Computed values

Formula & Space group & Case & Functional & Result \\
\hline
MnCu$_{2}$GeS$_{4}$ & No. 121 & +2% biaxial (001) strain at constant perpendicular cell length & SevenNet-0 (machine-learned potential) & strain energy 6.934 meV/atom; mean biaxial stress (tension positive) 2.792 GPa \\
B$_{4}$P$_{2}$AsSb & No. 156 & - & PBEsol+D3 & average volume per atom 13.7 A^3/atom \\